Simulation summary

r2SCAN meta-GGA run on Sr₂RuNbO₆ [I4/m], +0.75% isotropic strain within the (001) plane finished: DOS within ~0.2 eV of EF = 0.295 states/eV per atom, spin polarization near EF = -99.86 %, largest local spin magnetic moment μ_spin = 0.622 μ_B
r2SCAN meta-GGA run on Tl₂Te₅ [I4/m] finished: E_form = -0.09 eV/atom
DFT (PBEsol) run on CsCl-type RhAl finished: DOS within ~0.2 eV of EF = 0.276 states/eV per atom, mean Fermi velocity ⟨vF⟩ = 5.632 10⁵ m/s
DFT (PBEsol) run on wurtzite ZnO [P63mc], at 8 GPa (remark: doubtful) finished: static k value = 9.6; vs expt.: ZnO (P63mc) at ambient pressure: static permittivity 8.75
DFT (PBEsol) run on TlGaP₂ [R3m] finished: mass per unit volume = 5.957 g/cc, mean nearest-neighbour distance = 2.415 Å, lattice constant a = 4.038 Å, c = 19.90 Å, average distance from the Ga site to its 4 nearest neighbors = 2.413 Å
DFT-LDA run on In₂TeSe [R3m] (remark: without LO-TO splitting) finished: highest Γ-point phonon frequency = 214 cm⁻¹
DFT-LDA run on PbSiP₂ [P3m1], at 8 gigapascals (remark: without LO-TO splitting) finished: highest Γ-point phonon frequency = 526 cm⁻¹
PET-OMAD-S (machine-learned potential) run on Na₂O [Pnma], under uniaxial strain of +3% in the [100] direction, other dimensions fixed finished: strain energy Es = 3.286 meV atom⁻¹, uniaxial stress σ (positive in tension) = 2.609 GPa
SevenNet-0 (machine-learned potential) run on ScGaN2 [P3m1], on the lattice of ScInN2 finished: elastic constant C44 = 51.20 GPa
DFT-LDA run on NaZnCO₃F [P6̄m2], at 4 gigapascals finished: cell volume per atom = 10.2 Å3/atom
DFT (PBEsol) run on WSiC₂ [P6₃mc], under uniaxial strain of -4.5% in the [0001] direction, other dimensions fixed finished: calculated bandgap energy = 0.00 eV
DFT (PBEsol) run on Cs₂TeCl₃Br₃ [R3m] finished: reciprocal of the direction-averaged inverse hole effective mass = 1.704 m_e, polycrystalline shear modulus in the Voigt-Reuss-Hill approximation = 6.38 GPa, E_VRH = 16.10 GPa, elastic constant C11 = 20.46 GPa, elastic constant C12 = 6.98 GPa